compound; case; method; remark; result
NH₂/NH-terminated amorphous Si₃N₄ (4.3 NH₂/nm², 4.3 NH/nm²); "reaction [C2H3O2]* + Mo(cht)(CO)3 → [C2H3O2]Mo(cht)(CO)2* + CO (Mo(cht)(CO)3 = tricarbonyl(cycloheptatriene)molybdenum) at a full inhibitor layer of acetic acid (bound by AcOH + NH2* → C2H3O2* + NH3; 4.3 per nm²), supercell area of 1.16 nm²"; r2SCAN+rVV10; "an unconfirmed saddle; one patch of a glass that a learned potential made; the slab has a lower form"; "reacting Mo-O distance at the transition state 2.38 Å; reacting Mo-C distance at the transition state 2.71 Å"
amorphous SiO₂ with 4.1 OH/nm²; "reaction [C2H3O2]* + Mo(NMe2)4 → NMe2* + [C2H3O2]Mo(NMe2)3 (Mo(NMe2)4 = tetrakis(dimethylamido)molybdenum) at a full inhibitor layer of acetic acid (bound by AcOH + OH* → C2H3O2* + H2O; 3.4 per nm²), supercell area of 1.45 nm²"; r2SCAN+rVV10; "an unconfirmed saddle; one patch of a glass that a learned potential made; the slab has a lower form"; "reacting Mo-O distance at the transition state 3.20 Å; reacting N-Si distance at the transition state 1.79 Å; reacting Mo-N distance at the transition state 2.51 Å; reacting O-Si distance at the transition state 2.28 Å"
amorphous Al₂O₃ with 7.2 OH/nm²; "reaction [CHO2]* + Mo(CO)6 → [CHO2]Mo(CO)5* + CO at a full inhibitor layer of HCOOH (bound by HCOOH + OH* → CHO2* + H2O; 4.5 per nm²), supercell area of 1.11 nm²"; r2SCAN+rVV10; "one patch of a glass that a learned potential made; the slab has a lower form"; "reacting Mo-O distance at the transition state 2.62 Å; reacting Mo-C distance at the transition state 2.68 Å"